DFT results

When the homogeneous gas reaction WF$_6$ + CH$_3$ → WF$_5$ + CH$_3$F (abstraction route) is calculated with ωB97X-D3(BJ), the Hirshfeld charge on the W in the first product is 0.94 e, the C-F distance (new bond in the second product) is 1.39 Å, the C-F Mayer bond order (new bond in the second product) is 0.86 and the Hirshfeld charge on the C in the second product is -0.01 e. We ran ωB97X-D3(BJ) on gas-phase abstraction from WF$_5$ by atomic hydrogen to form WF$_4$ and HF and found that its Hirshfeld charge on the W in the first product is 0.69 e, its H-F distance (new bond in the second product) is 0.93 Å and its H-F Mayer bond order (new bond in the second product) is 0.97. We ran ωB97X-D3(BJ) on the gas-phase abstraction pathway from WBr5 + CH3 to WBr4 + CH3Br and found that its Hirshfeld charge on the W in the first product is 0.36 e, its C-Br distance (new bond in the second product) is 1.93 Å, its C-Br Mayer bond order (new bond in the second product) is 1.00 and its Hirshfeld charge on the C in the second product is -0.10 e. When the vapor-phase conversion of WOF$_4$ and CO to WF$_4$ and CO$_2$ via oxygen transfer is calculated with ωB97X-D3(BJ), the Hirshfeld charge on the W in the first product is 0.69 e, the C-O distance (new bond in the second product) is 1.16 Å, the C-O Mayer bond order (new bond in the second product) is 2.11 and the Hirshfeld charge on the C in the second product is 0.35 e.